crystal	symmetry	method	result
LuSc2S4	C2/m, monoclinic	DFT (r2SCAN)	average distance from Sc to its 6 nearest neighbors 2.599 Å; average distance from Lu to its 6 nearest neighbors 2.656 Å
Ca4YScSe6	C2/m, monoclinic	DFT (r2SCAN)	average distance from Sc to its 6 nearest neighbors 2.826 Å; average distance from Y to its 6 nearest neighbors 2.901 Å